First-principles data

[LDA+SOC] N6VWZr4 (space group No. 12) (remark: not the ground state; doubtful: it includes the strain energy of another functional's geometry): energy relative to the composition-weighted average of Zr2VN3 and Zr2WN3 in their Immm forms = -10.07 meV atom⁻¹